Calculated properties

Zn–Re pair (neutral atoms, isolated), lowest state found, referenced to the free atoms by scalar-relativistic r²SCAN (remark: not checked against measurements) → interaction energy ΔE_int at 0.35 Å 7874.8 eV, interaction energy ΔE_int at 0.4 Å 5319.8 eV, interaction energy ΔE_int at 0.45 Å 3726.1 eV, interaction energy ΔE_int at 0.5 Å 2677.1 eV, interaction energy ΔE_int at 0.6 Å 1421.2 eV, interaction energy ΔE_int at 0.7 Å 771.3 eV
CH3CH2CH2CH2* dissociation to CH3CH2CH2CH* + H* on the RhAl(110) surface exposing both Al and Rh by optB88-vdW//rev-vdW-DF2 (remark: not checked against measurements) → reaction energy with each species adsorbed separately 0.31 eV